Task: estimate the r2SCAN+rVV10 result for PaCe3Na4Se8 in R-3m.
Answer: energy of formation -1.8 eV/atom

Task: estimate the r²SCAN result for Cu4AlS4 in I-42m.
Answer: energy of formation -0.5 eV/atom

Task: estimate the r²SCAN result for InZnRbO3 in P2_1/m.
Answer: energy of formation -1.6 eV/atom

Q: What does r²SCAN give for NiGdSb2 in P4/nmm?
A: The energy of formation is -0.7 eV/atom.

Task: estimate the r²SCAN result for AgAu5Sb6 in C2/m.
Answer: energy of formation 0.0 eV/atom

Q: What does r²SCAN give for IrTi5 in Cmmm?
A: The energy of formation is -0.4 eV/atom.

Task: estimate the r2SCAN+rVV10 result for ordered Sr1.5Ca0.5Ni in C2/m.
Answer: energy of formation 0.0 eV/atom

Task: estimate the r²SCAN result for RuNb3Ta2 in Cmmm.
Answer: energy of formation -0.2 eV/atom

Q: What does r²SCAN give for Ba4CePd3O12 in C2/m?
A: The energy of formation is -2.1 eV/atom.

Q: What does r2SCAN+rVV10 give for Bi2La3Ca in P-4m2?
A: The energy of formation is -0.8 eV/atom.

Task: estimate the r²SCAN result for Zn8AuY3 in R3m.
Answer: energy of formation -0.4 eV/atom

Q: What does r²SCAN give for cesium tetramolybdate in P-1?
A: The energy of formation is -2.2 eV/atom.